(001)-(2×1) surface of Si₀.₅Ge₀.₅, hydrogen-terminated away from the reaction site, reaction Ge2H6(g) → GeH3* + GeH3* (dissociative adsorption) at the two atoms of one dimer (bare Si and bare Si), 2.46 nm² supercell / r2SCAN+rVV10 (remark: one random arrangement of the alloy) / TS bond distance Ge-Si, shorter of the two bonds formed in the reaction: 2.78 angstrom / distance between Ge and Si at the transition state, the longer of two bonds the reaction forms: 3.35 angstrom / TS bond length of the Ge–Ge bond that is cleaved: 2.62 angstrom / lower limit of the transition-state imaginary frequency: 117 1/cm